Computed values

crystal  symmetry  functional  remark  magnetic moment [μB per atom]
CaMn4Si5O15  P-1  r2SCAN+U  -  0.00
CeNaSe2  R-3m  r²SCAN  the magnetic order is undecided  0.00
HfO6ScTa  P321  r²SCAN  -  0.00
Ag2CdSnSe3S  Cm  r2SCAN+rVV10  -  0.00
NbAl  Cmmm  r²SCAN  -  0.00
wurtzite lithium bromide  -  r2SCAN+rVV10  -  0.00
suzukiite (BaO7Si2V)  -  r2SCAN+U  -  0.00
AuInSe2  Fdd2  r2SCAN+rVV10  -  0.00
orthorhombic ZnGeN2  Pna21  HSE06  -  0.00
indium monobromide (InBr)  Cmcm  r2SCAN+rVV10  -  0.00
dilithium diselenide (Li2Se2)  P63/mmc  HSE06  -  0.00
V6Cr3Mn  P21/m  r²SCAN  -  0.00